Compound; Space group; System; Method; Remark; Result
AgIn₀.₆₅Al₀.₃₅Te₂; I4̄2d; randomly mixed alloy; r²SCAN+rVV10; -; formation energy from the elements -0.35 eV/atom
kotulskite (PdTe); P63/mmc; dilute In solute; DFT-r2SCAN; it replaces Te; "solution energy E_sol at solute saturation -0.06 eV; volume change -3.6 Å³ per solute atom"
corundum (aluminium oxide); -; F–Hf defect pair (F_O–Hf_Al); DFT-r2SCAN; some electrons of F_O–Hf_Al(-3) may be the host's own; (-2/-3) defect level above the top of the valence band 7.04 eV
zinc-blende SiGe; F-43m; B on Ge's site next to interstitial O, an ordered alloy; DFT-HSE06; -; net spin moment at charge -1 0 μ_B
Bi₂₅VO₄₀; C2; O-site vacancy (v_O), crystallographic site 4c, frac. coords. [0.14, 0.89, 0.99]; DFT-HSE06; further charges may be stable; "(+2/0) defect level above the top of the valence band 2.66 eV; (+2/0) defect level below the bottom of the conduction band 0.30 eV"
NiCoTe4; C2/m; -; r²SCAN+rVV10; -; "NN Co–Te separation 2.53 Å; NN Ni–Te separation 2.56 Å"
Ca₇NbSi₂N₉; P2₁/m; -; DFT-r2SCAN; -; "NN Si–N separation 1.72 Å; NN Nb–N separation 1.89 Å; NN Ca–N separation 2.34 Å"
Sr₂ZnO₃; Pnma; (001)-oriented surface, Sr-terminated, with O beneath, from the bulk band edges; DFT-r2SCAN; -; VBM depth below vacuum 3.75 eV
ordered Cd₀.₅Zn₀.₅Se; R3m; Cd self-interstitial (Cdᵢ); DFT-HSE06; further charges may be stable; "(+2/+1) defect level above the top of the valence band 1.66 eV; (+2/+1) defect level below the bottom of the conduction band 0.07 eV; (+1/0) defect level above the top of the valence band 1.71 eV; (+1/0) defect level below the bottom of the conduction band 0.02 eV"
MgO; Fm-3m; Al on Mg's site next to B on Mg's site; PBE0; Al_Mg–B_Mg can rearrange into a lower defect; metastable (+1/0) defect level above the top of the valence band 6.16 eV
pyrochlore lutetium stannate; -; Sn-site vacancy (V_Sn); r²SCAN with HSE06 band edges; -; "(+4/+3) defect level above the top of the valence band 0.57 eV; (+4/+3) defect level below the bottom of the conduction band 3.85 eV; (+1/0) defect level above the top of the valence band 1.35 eV; (+1/0) defect level below the bottom of the conduction band 3.07 eV; (0/-1) defect level above the top of the valence band 1.93 eV; (0/-1) defect level below the bottom of the conduction band 2.49 eV"
TiNb₄In; Cmmm; (001)-oriented surface, TiNb₂-terminated, with Nb₂In beneath; DFT-r2SCAN; -; work function 3.61 eV